At the r2SCAN+rVV10 level, CdIn4P4Se (space group R3m) shows a splitting of the top two valence bands of 0.00 eV.

At the r²SCAN level, rhombohedral SrCa6O(PO4)4 (space group R-3m, No. 166) shows a splitting of the top two valence bands of 0.00 eV.

According to r2SCAN+rVV10, orthorhombic Cs5TaO4F2 (space group Amm2, No. 38) has a splitting of the top two valence bands of 0.01 eV.

According to r²SCAN, monoclinic Rb2BeO2 (space group C2/m, No. 12) has a splitting of the top two valence bands of 0.06 eV.